HSE predicts that wurtzite BP in P63mc has a phonon thermal conductivity in the direction of highest conductivity at 300 K from HSE06 Boltzmann transport calculations of 504.61 W/m·K.
r2SCAN+rVV10, with independent particles gives hexagonal Ta<sub>5</sub>Se<sub>8</sub> in P6<sub>3</sub>/mmc, hexagonal (gap: HSE06) a thickness for OD 3 at 193 nm of 49 nm, a Re(ñ) of the film at 193 nm of 2.29 and a 193 nm k value of the film of 2.13.
r2SCAN+rVV10 gives the monoclinic Ba<sub>3</sub>MgTe<sub>2</sub>S<sub>3</sub>(10-1) surface in P2<sub>1</sub>, monoclinic a surface energy γ of 0.3 J m-2.
r²SCAN predicts that the orthorhombic GaAlO<sub>3</sub>(010) surface in Pna2<sub>1</sub>, orthorhombic has an ionisation energy of 7.3 eV.
r2SCAN+rVV10 predicts that the monoclinic P<sub>4</sub>O<sub>6</sub>Se(10-4) surface in P2<sub>1</sub>/c, monoclinic has a surface energy γ of 0.1 J m-2.
r2SCAN+D4, under hydrostatic pressure gives orthorhombic selenium dichloride in P2<sub>1</sub>2<sub>1</sub>2<sub>1</sub>, orthorhombic a bulk modulus B under hydrostatic conditions of 9 GPa.
r2SCAN+U gives tetragonal SrCuF<sub>4</sub> in I4/mcm, tetragonal a theoretical E<sub>g</sub> of 3.7 eV.
HSE gives monoclinic Ag<sub>3</sub>Ir<sub>7</sub>S<sub>12</sub> in C2/m, monoclinic a theoretical smallest direct gap of 1.83 eV, a theoretical band gap including spin-orbit coupling of 1.74 eV, a density of 8.36 g/cc and a decomposition energy (negative if stable) of 74 meV/atom.
r2SCAN+rVV10 with independent particles and G0W0's gap, where absorption reaches 1 per μm gives orthorhombic LiVWS<sub>4</sub> in Pmma, orthorhombic (gap: G0W0, wavelength: 589, thickness: 30) (remark: by direct transitions alone, 0.41 eV above the indirect gap) a threshold energy hν for an absorption coefficient of 1 per micron of 1.53 eV.
Boltzmann equation in r2SCAN gives Y<sub>3</sub>Sc<sub>2</sub>Al<sub>3</sub>O<sub>12</sub> garnet (temperature: 300) an avg. lattice thermal conductivity (LTC) at 300 K with the r2SCAN meta-GGA of 6 W/m·K, a minimum over directions of the lattice thermal conductivity κ<sub>l</sub> at 300 K from r2SCAN Boltzmann transport of 5.99 W/m·K, a highest-to-lowest directional ratio of lattice thermal conductivity κ<sub>l</sub> at 300 K obtained by solving the BTE with r2SCAN force constants of 1.00, an average relative linewidth ⟨Γ/ω⟩ at 300 K from the r2SCAN phonon Boltzmann equation of 1.52 % and a fraction of the phonon thermal conductivity carried by interband tunneling at 300 K (r2SCAN BTE) of 19.62 %. Measurements on Y3Sc2Al3O12 (Ia-3d) find a thermal conductivity of 8.5 W/(m K) (garnet, 298 K, undoped).
r²SCAN gives LuScAl2O6 in Pmc21 a ΔH<sub>f</sub> of -3.6 eV atom⁻¹.
r²SCAN gives tetragonal scandium tantalate in I-4m2, tetragonal (temperature: 300) a r2SCAN Boltzmann-transport lattice thermal conductivity κ<sub>l</sub> along the best-conducting direction at 300 K of 16.26 W/m·K, an average lattice thermal conductivity κ<sub>L</sub> at 300 K without isotope scattering (Boltzmann transport equation, r2SCAN) of 12.39 W/m·K, a r2SCAN BTE 4ph share of heat-carrying phonon scattering at T = 300 K of 8.7 %, a Λ at κ<sub>cum</sub>/κ<sub>L</sub> = 0.5 (r2SCAN phonon BTE, 300 K) of 32.0 nm, a BTE-calculated LTC along the a axis at 300 K using r2SCAN of 16.26 W/m·K and a lattice thermal cond. κ<sub>latt</sub> ∥ b (T = 300 K, r2SCAN, Boltzmann eq.) of 16.26 W/m·K.